DFT results

According to r2SCAN+rVV10, the reaction Ge-H* + MoCl5 → Ge-Cl* + MoHCl4 on Ge(100)-2×1:H, with a single H on every dimer atom (supercell area of 1.28 nm²) has a Ge–Cl separation at the saddle point for the bond that forms of 2.44 Å, a Mo–H separation at the saddle point for the bond that forms of 1.76 Å, a Ge–H separation at the saddle point for the bond that breaks of 1.93 Å and a minimum possible magnitude of the transition state's imaginary frequency of 52 cm^-1.